Computed values

compound & symmetry & system & method & energy of substitution [eV] \\
\hline
Ta2V2C3 & P-1 & Hf_Ta defect, 1 out of 10 & SevenNet-0 (machine-learned potential) & -0.69 \\